First-principles data

| Compound | Space group | Case | Method | Result | observed |
|---|---|---|---|---|---|
| B2 lithium auride | - | - | PBE | compression modulus 58 GPa | - |
| iron monotelluride (FeTe) | P6₃/mmc | - | PET-OMat-S (machine-learned potential) | volume per atom 20.6 Å³/atom | - |
| LaYSc2O6 | P4/mmm | - | WC | theoretical Eg (direct) 2.541 eV | - |
| 6H-zinc(II) sulfide | P6₃mc | biaxial ε∥ = -1.5%, (0001) plane | PBE+D3(BJ)+U | hole effective mass (harmonic mean over directions) 0.464 mₑ | unstrained ZnS (phase not stated): hole mass = 0.58 m_e (300 K, zincblende and wurtzite not distinguished) |
| TiTa₂Nb₂Ru₅ | P4/mmm | under an applied pressure of 5 GPa | r2SCAN | lattice parameter a 3.045 Å; length of lattice vector c 16.46 Å; density ρ 11.98 g/cm^3; average nearest-neighbor distance ⟨dNN⟩ 2.675 Å; minimum distance from Ta to its nearest neighbors 2.655 Å; largest Ta–ligand distance in the first coordination shell 3.360 Å | - |
| Cu2In3 | C2/m | - | PET-MAD-S 1.6 (machine-learned potential) | wavenumber of the lowest-lying optical phonon at the Brillouin zone centre (negative if imaginary) 38.15 cm^-1 | - |
| Nb3RuN4 | P3m1 | +0.75% biaxial strain in the (0001) plane | PBEsol | DOS near EF (about ±0.2 eV) 0.445 states/eV per atom; E_strain 1.584 meV per atom; direction-averaged in-plane stress σip (positive for tension) 3.118 GPa | - |
| Pb₂TiTaO₆ | P4/mmm | - | PBE | DOS near EF (about ±0.2 eV) 0.280 states/eV per atom | - |
| KCuVN₂ | P4̄m2 | biaxial ε∥ = -1.5%, (001) plane | PBEsol | DOS near EF (about ±0.2 eV) 0.420 states/eV per atom; E_strain 4.933 meV per atom; direction-averaged in-plane stress σip (positive for tension) -3.724 GPa | - |
| VNbO₄ | Cmmm | biaxial ε∥ = +1%, (001) plane | r2SCAN | DOS near EF (about ±0.2 eV) 0.339 states/eV per atom; spin polarization near the Fermi level 95.09 %; largest on-site spin moment 1.779 Bohr magnetons; E_strain 4.671 meV per atom; direction-averaged in-plane stress σip (positive for tension) 3.894 GPa | - |
| Y₃In₄AlN₈ | C222 | - | HSE06@PBE | theoretical electronic band gap 1.78 eV | - |
| LaTiO3 | P3m1 | on the lattice of LaYO3 | r2SCAN | magnetic moment per atom 0.20 μB per atom | unstrained LaTiO3 (phase not stated): saturation moment per atom = 0.0014 μB (polycrystal, 4.2 K, weak ferromagnet, approximate value) |